Computed values

Calculations on a single Ru adatom on Cu(100) with a quarter monolayer of C with RPBE (remark: the same calculation in r2SCAN+rVV10 missed its lab check on metal adatoms; the adatom is metastable, as it's lower once it enters or rearranges the surface; the added element's arrangement is assumed) yield an adatom adsorption energy, E_ads = E(slab+atom) − E(slab) − E(atom) of -4.083 eV.
Calculations on a single Cu adatom on 1 ML pseudomorphic Cu/W(110) with r2SCAN+rVV10 (remark: this method missed its lab check on metal adatoms; the added element's arrangement is assumed) yield an adatom adsorption energy, E_ads = E(slab+atom) − E(slab) − E(atom) of -3.494 eV.
With r2SCAN+rVV10, we obtain for an isolated Ru adatom on Ru(0001) with in-surface Ge at a concentration of 1/4 ML (remark: this method missed its lab check on metal adatoms; the slab's magnetism may be an artefact; the added element's arrangement is assumed) an adatom adsorption energy, E_ads = E(slab+atom) − E(slab) − E(atom) of -4.728 eV.
With RPBE, we obtain for a single Ru adatom on one layer of pseudomorphic Cu on Rh(111) (remark: the same calculation in r2SCAN+rVV10 missed its lab check on metal adatoms; the adatom is metastable, as it's lower once it enters or rearranges the surface; it's partly embedded in the top layer; functionals disagree on its spin; the added element's arrangement is assumed) an adatom adsorption energy, E_ads = E(slab+atom) − E(slab) − E(atom) of -3.116 eV.
Calculations on a single Ru adatom on Ta(110) with Mo in a quarter of its top layer with r2SCAN+rVV10 (remark: this method missed its lab check on metal adatoms; the added element's arrangement is assumed) yield an adatom adsorption energy, E_ads = E(slab+atom) − E(slab) − E(atom) of -6.761 eV.
With r2SCAN+rVV10, we obtain for a single Ru adatom on Mo(110) with Ga in a quarter of its top layer (remark: this method missed its lab check on metal adatoms; the added element's arrangement is assumed) an adatom adsorption energy, E_ads = E(slab+atom) − E(slab) − E(atom) of -5.700 eV.
With RPBE, we obtain for a single Ru atom adsorbed on Co(0001) with 1/4 of the top-layer Co atoms replaced by Ru (remark: the same calculation in r2SCAN+rVV10 missed its lab check on metal adatoms; the added element's arrangement is assumed) an adatom adsorption energy, E_ads = E(slab+atom) − E(slab) − E(atom) of -4.284 eV.
Calculations on a single Ir adatom on Ir(111) with Ni in a quarter of its top layer with r2SCAN+rVV10 (remark: this method missed its lab check on metal adatoms; the slab's magnetism may be an artefact; the added element's arrangement is assumed) yield an adatom adsorption energy, E_ads = E(slab+atom) − E(slab) − E(atom) of -5.858 eV.